Calculated properties

| crystal | symmetry | system | theory | largest lasting moment of a d shell in the paramagnet [μB] | largest instantaneous moment of a d shell [μB] |
|---|---|---|---|---|---|
| GaFe6Ge | P-6m2 | neutral Fe-site vacancy (site 2 of 2), 24-atom supercell | PBEsol+DMFT | 1.535 | 2.219 |
| Ni3Fe7 | C2/m | (100) face, 6.3 Å thin film | PBEsol+DMFT | 2.622 | 2.820 |